Calculated properties

At the rev-vdW-DF2 level, the band of the Hf-O stretch of O bonded to Hf and Zn (mixed with the Zn-O stretch of O bonded to Hf and Zn; Si-O stretch of OH bonded to Si; one mode per cell) at the reacting site after the step Zn-O-H* + HfCl4 → Zn-O-HfCl3* + HCl (earlier: ZnMe2 binds at O-H and loses Me as CH4, then H2O replaces the grafted group's Me with OH, releasing CH4) on α-cristobalite SiO2(101) with 4.9 single silanols per nm² (1.6 nm² cell) (remark: such values missed their lab check in r2SCAN+rVV10; the product may have lower forms) shows a harmonic normal-mode frequency of 914 cm⁻¹.